Computed values

PBEsol gives PbInSb (Cm, no. 8) an average distance from the Pb site to its first coordination shell of 3.330 angstrom. r2SCAN predicts that Pb2Ge3C (Cm) has an average distance from the Pb site to its first coordination shell of 2.377 angstrom.